compound; space group; case; functional; remark; result
ferroelectric LiNbO3; R3c; Sr on Nb's site; DD-RSH-CAM; -; "closest strontium–oxygen distance, charge state -3 2.27 Å; off-center distance of the Sr dopant, charge state -3 0.06 Å"
regular O atom (as a self-trapping site) near the interface of amorphous HfO2 on amorphous SiO2; -; 4.6 Å into the amorphous HfO2 from interface 2, at a site bonded to 2 Hf; TASK; "one site in one model; the glass itself may hold the carrier; the defect moves or rebonds away from this site; not converged with the cell's size; the same calculation in HSE06 missed its lab check"; +3/0 trap level above the valence band edge of amorphous HfO2 0.23 eV
Ga on Si's site near the interface of SiO2 on the polar faces of Al0.25Ga0.75N; -; 6.0 Å into the amorphous SiO2 from interface 1, the metal face, (0001), of Al0.25Ga0.75N against SiO2, at a site bonded to 4 O; TASK; "one site in one model; one charge is only metastable; includes a wider rearrangement of the stack; the same calculation in HSE06 missed its lab check"; energy of the 0/-1 transition level relative to the valence-band edge of Al0.25Ga0.75N -0.03 eV
F-terminated monoclinic HfO2(001) (7.6 bridging F/nm²); -; "surface Hf atom (bonded to 4 O and 2 F, and to Cl of the adsorbate; 1.0 Å below the adsorbate-free surface's top heavy atom) beside intact adsorbed ZrCl4, coverage 0.95 per nm²"; r2SCAN on r2SCAN+rVV10 geometries; "one of several forms of this termination; the surface is metastable, as it has a lower form"; "ground-state QTAIM charge of Hf 2.65 e; Hf Bader charge (core-hole state, incl. hole charge) 2.80 e"
beta-Ga2O3; C2/m; Se on O's site, on the O site with 3 Ga neighbours at a mean 1.91 Å, net spin 1 μB at charge +3 and 0 μB at charge +2; DD-r2SCAN; one charge is never the lowest (negative U); "(3+/2+) CTL above the VBM 1.39 eV; (3+/2+) CTL below the CBM 4.15 eV"
Hf1 O4 Zr1; Pc, #7; C-La pair (C(O)–La(Hf)), polar orthorhombic phase, Hf and Zr in alternate (001) planes, charge 0, spin 1/2, on the O site with 2 Hf and 2 Zr at a mean 2.19 Å, about C1 symmetry, nucleus: Zr with 7 O at 2.00 to 2.58 Å and 1 C at 2.15 Å, 2.15 Å from the atom with the most spin; PBEsol on HSE06 geometries; "this charge is never the stable one; the isotropic part lacks core polarization"; anisotropic component (A∥ − A_iso)/2 of the ⁹¹Zr hyperfine tensor -1.30 MHz
Mo1 P1; P-6m2, #187; interstitial N atom (N(i)), under 1 bar of N2, if no compound forms; RPBE on rescaled r2SCAN geometries; not checked against measurements; "log₁₀ ceq (dissolved N atoms per host atom, T = 100 °C) -43.9; log₁₀ ceq (dissolved N atoms per host atom, T = 400 °C) -26.5; log₁₀ ceq (dissolved N atoms per host atom, T = 800 °C) -18.3"
isolated Ni adatom on clean wurtzite ZnO(10-10); -; -; transition-state theory on PBEsol with r2SCAN+rVV10's prefactor; "the same calculation in r2SCAN+rVV10 missed its lab check on barriers; the adatom is metastable, as it's lower once it enters or rearranges the surface; assumes that the spin changes freely along the path"; "hop frequency per pathway in the second easiest direction at 25 °C 3.4e-10 s⁻¹; hop frequency per pathway in the second easiest direction at 100 °C 9.9e-06 s⁻¹; hop frequency per pathway in the second easiest direction at 250 °C 1.2 s⁻¹; hop frequency per pathway in the second easiest direction at 400 °C 810 s⁻¹"